Calculated properties

| Crystal | Space group | Functional | Result |
|---|---|---|---|
| Sr2Pd4Si3 | Cmce | r2SCAN meta-GGA | ε2 at 0.5 eV excluding the intraband (Drude) term 58; ε2 at 0.75 eV excluding the intraband (Drude) term 44; ε2 at 1 eV excluding the intraband (Drude) term 34; ε2 at 1.25 eV excluding the intraband (Drude) term 26; ε2 at 1.5 eV excluding the intraband (Drude) term 22; ε2 at 2 eV excluding the intraband (Drude) term 14 |
| Ba2Ni(BO3)2 | R-3m | r2SCAN+U | average spin moment ms per Ni site including the moments it induces 2 μ_B |
| Rb2KSbS4 | I-42m | HSE06 hybrid DFT | computed minimum direct band gap 3.51 eV; bandgap calculated with spin–orbit coupling (SOC) 3.36 eV; computed spin-orbit-corrected direct band-gap energy 3.47 eV |
| La2PtAu3Ge4 | P-4m2 | r2SCAN meta-GGA | ΔHf -0.71 eV per atom |
| Ce2PaO6 | Immm | r2SCAN meta-GGA | atomic volume 13.6 Å³ per atom |
| CsAuI2 | C2/m | r2SCAN+rVV10 | EFG tensor eigenvalue Vzz for Cs 5.08 ×10²¹ V/m²; electric field gradient asymmetry η at the cesium nucleus 0.46; Cs quadrupolar coupling constant CQ (absolute value) 0.421 MHz; highest Cs NQR frequency 0.088 MHz; EFG tensor eigenvalue Vzz for I 51.8 ×10²¹ V/m²; electric field gradient asymmetry η at the iodine nucleus 0.06 |
| Ba6Ga3O | P21 | r2SCAN meta-GGA | C44 6.9 GPa; C55 9.8 GPa; C66 6.7 GPa; C15 -4.1 GPa; C25 -0.7 GPa; C35 2.5 GPa |
| Cs4ZrO4 | P21/c | r2SCAN+rVV10 | EFG tensor eigenvalue Vzz for Zr -4.03 ×10²¹ V/m²; electric field gradient asymmetry η at the zirconium nucleus 0.92; Zr quadrupolar coupling constant CQ (absolute value) 17.2 MHz; highest Zr NQR frequency 4.60 MHz |